First-principles data

Q: What does DFT-PBEsol give for the (110) surface of Fe2CuAl3 in P4/mmm (6.1 Å film)?
A: The net magnetization is 0.50 μB per atom.

Q: What does DFT (LDA) give for Al₂Rh₄FeMn in P4/mmm?
A: The density of electronic states g(E) within roughly 0.4 eV on either side of the Fermi level is 0.592 states/eV per atom, the spin polarisation of the electronic states near the Fermi level is -22.71 % and the largest local magnetic moment (spin contribution) is 3.653 Bohr magnetons.

Q: What does DFT-PBEsol give for the (110) surface of La5Ag4Al in P4/mmm (10.6 Å film)?
A: The E_surf is 0.86 J m-2.

Task: estimate the PET-OMat-S (machine-learned potential) result for Mg2Hf2ZnCd3 in Fmmm.
Answer: bulk modulus B 75 GPa

Task: estimate the DFT-PBEsol result for a (100)-oriented film of RhRu₅Ta₆ (~12 Å thick ({110} of the parent tetragonal lattice), outermost Ru replaced by Mn).
Answer: net magnetization 0.30 μB per atom

Task: estimate the DFT-r2SCAN result for ZrLa₂CaO₆ in P2₁/c.
Answer: heat of formation -3.66 eV per atom

Q: What does SG4 give for Pt₅W in R32?
A: The density of electronic states g(E) within roughly 0.2 eV on either side of the Fermi level is 0.891 states/eV per atom.

Q: What does DFT-PBEsol give for the (001) surface of FeF2 in Pbcn (9.8 Å film) (remark: not the ground state)?
A: The VBM depth below vacuum is 5.10 eV.

Task: estimate the DFT-HSE06 result for the GaCuV₂ (010) surface in P2₁/m (film thickness 4.7 Å).
Answer: work function 3.91 eV

Task: estimate the TM result for NaLiPo2Se2S2 in F222 (remark: doubtful: it includes the strain energy of another functional's geometry).
Answer: enthalpy of mixing ΔH_mix from the I4̄m2 end members NaPoSeS and LiPoSeS 3.461 meV per atom

Task: estimate the DFT-r2SCAN result for the (001) surface of SrTeO4 in P2/c (10.6 Å film).
Answer: VBM depth below vacuum 6.49 eV

Q: What does r2SCAN+D3(BJ)-ATM give for a neutral As interstitial in ZrPdAs in P31m (27-atom cell, from the pure elements)?
A: The defect formation energy is 3.01 eV.

Task: estimate the DFT-r2SCAN result for Ga₄GeSb₂Te in I4̄2m.
Answer: electron band mass 0.03 m_0

Task: estimate the DFT-r2SCAN result for Pd2Pt2Ni4Si3Ge in Pm.
Answer: average distance from Ge to its 9 nearest neighbors 2.512 Å and average distance from Si to its 9 nearest neighbors 2.443 Å

Q: What does OFR2 give for Ag substituting for In (6-fold site) in Sr2In in P31m (1 in 9) (remark: doubtful: it includes the strain energy of another functional's geometry)?
A: The substitution energy E_sub is 0.68 eV.

Task: estimate the DFT-PBEsol result for Hf substituting for Ti in Ti2InS in R-3m (1 in 14).
Answer: substitution energy E_sub 0.20 eV

Task: estimate the DFT-r2SCAN result for a ruthenium atom occupying a rhodium lattice site (Ru_{Rh}) (next to 8 Ti) in Rh₂MoTi₃ in P3̄m1 (1/12 substitution).
Answer: density of electronic states g(E) within roughly 0.4 eV on either side of the Fermi level 0.415 states/eV per atom

Q: What does MACE-MPA-0+D3(BJ) (machine-learned potential) give for a nanosheet of AlInS₃ in C2/m (2L)?
A: The energy of cleavage is 0.31 J m-2.

Q: What does DFT-HSE06 give for the (100) surface of CdZn4Te5 in I-4 (19.4 Å film)?
A: The VBM depth below vacuum is 5.77 eV.

Q: What does DFT-HSE06 give for a magnesium atom occupying a palladium lattice site (Mg_{Pd}) (site 2 of 3) in tetragonal PdS (1/16 substitution)?
A: The substitution energy E_sub is -1.29 eV.

Task: estimate the DFT-HSE06 result for the (110) surface of PtNi5 in P4/mmm (7.3 Å film) (remark: doubtful: it includes the strain energy of another functional's geometry).
Answer: E_surf 1.48 J m-2

Q: What does DFT-HSE06 give for the MnBiSe₃ (100) surface in P2₁/m (film thickness 12.0 Å)?
A: The work function is 5.11 eV.

Task: estimate the DFT-HSE06 result for a neutral fluorine vacancy (V_{F}) (11-fold site) in CaF₂ in P6̄2m (54 atoms per supercell).
Answer: calculated widest band gap in the vicinity of the Fermi level 6.615 eV, calculated energy separation between the highest filled and lowest empty states 1.766 eV, net spin magnetic moment per cell 1 Bohr magnetons and largest local magnetic moment (spin contribution) 0.027 Bohr magnetons
As measured, undoped CaF2 (Fm-3m) has a band gap of 12.0 eV (298 K).

Task: estimate the DFT-HSE06 result for a rhodium atom occupying a cobalt lattice site (Rh_{Co}) in PtCoRuTa in Pmmm (1/8 substitution).
Answer: density of electronic states g(E) within roughly 0.4 eV on either side of the Fermi level 0.297 states/eV per atom